orthorhombic Ba2VN3(021) (space group Cmce, No. 64), Ba-terminated, with N, Ba, N, V, N and BaN2 beneath by DFT-r2SCAN → empty surface states below conduction bottom 0.40 eV, tensile surface stress averaged over directions 1.2 N/m
orthorhombic MgB4 (magnesium tetraboride) (space group Pnma, No. 62), (101) surface, B-terminated, with Mg beneath by DFT-r2SCAN → empty surface states below conduction bottom 0.65 eV, tensile surface stress averaged over directions 1.0 N/m
Be2SeS (space group I-42d), (110) surface, ending in Be2SeS over Be2SeS by DFT-r2SCAN → empty surface states below conduction bottom 0.24 eV, tensile surface stress averaged over directions 0.5 N/m
triclinic SnSO4 (stannous sulfate) (space group P-1, No. 2), (010) surface, O-terminated, with O and Sn beneath by r2SCAN+rVV10 → empty surface states below conduction bottom 0.17 eV, tensile surface stress averaged over directions 1.0 N/m
rhombohedral BiGaF6(01-12) (space group R-3, No. 148), F-terminated, with 2 F beneath by DFT-r2SCAN → empty surface states below conduction bottom 0.21 eV, tensile surface stress averaged over directions 1.1 N/m
monoclinic YAl3N4(010) (space group Cm, No. 8), YAl3N4-terminated, with YAl3N4 beneath by DFT-r2SCAN → empty surface states below conduction bottom 0.72 eV, tensile surface stress averaged over directions 0.3 N/m
tetragonal Ga2SeS2(110) (space group I4_1md, No. 109), Ga-terminated, with half a layer of S and Se beneath by r2SCAN+rVV10 → empty surface states below conduction bottom 0.12 eV, tensile surface stress averaged over directions -0.2 N/m
rhombohedral In6WO12(11-20) (space group R-3, No. 148), In-terminated, with O, O, In and O beneath by DFT-r2SCAN → empty surface states below conduction bottom 0.16 eV, tensile surface stress averaged over directions 0.5 N/m
Ge2SiO6 (space group C2/c), (100) surface, ending in half a plane of Ge2O2 over 2 O by DFT-r2SCAN → empty surface states below conduction bottom 0.44 eV, tensile surface stress averaged over directions -0.5 N/m
IrSiSe (space group P21/c), (100) surface, ending in Se over Ir by DFT-r2SCAN → empty surface states below conduction bottom 0.32 eV, tensile surface stress averaged over directions 2.6 N/m
orthorhombic CaCu2O3(110) (space group Pmmn, No. 59), terminated by half a layer of O, with Cu, O and Ca beneath by DFT-r2SCAN → empty surface states below conduction bottom 0.50 eV, tensile surface stress averaged over directions -0.4 N/m
orthorhombic TiP2S6(110) (space group Fdd2, No. 43), P-terminated, with half a layer of S, 3 S and P beneath by DFT-r2SCAN → empty surface states below conduction bottom 0.35 eV, tensile surface stress averaged over directions 0.1 N/m